Compound, Space group, Case, expt., Method, Remark, Formation energy [eV/atom]
rock-salt InSe, Fm-3m, -, "InSe (rhombohedral, R3m): formation enthalpy = -118 kJ/mol (298 K)", rVV10, -, -0.46
AsAuGd2P2, Pnma, -, -, PBE+U, -, -0.96
O6ScY3, R3, -, -, rSCAN, doubtful: it includes the strain energy of another functional's geometry, -3.89
O3RuTi, R3c, -, -, DFT-LDA, -, -2.42
CdGaInO4, R3m, -, -, r2SCAN meta-GGA, doubtful: it includes the strain energy of another functional's geometry, -1.74
I4In2NbP4Ta, -, freestanding sheet, -, DFT (PBE), -, -0.24
NbOS, Cmmm, -, -, vdW-DF-C09, -, -2.00
AsBiIP, P3m1, -, -, PET-OMAD-S (machine-learned potential), doubtful: it includes the strain energy of another functional's geometry, -0.01
Ge2O5Sc2, P-3m1, -, -, MACE-MPA-0 (machine-learned potential), doubtful: it includes the strain energy of another functional's geometry, -2.29
CuO2Zn, P4/mmm, -, -, r2SCAN meta-GGA, -, -1.05
C5Hf3W3, Cm, -, -, r2SCAN meta-GGA, -, -0.56
N2ScY, Imma, -, -, DFT-LDA, doubtful: it includes the strain energy of another functional's geometry, -2.21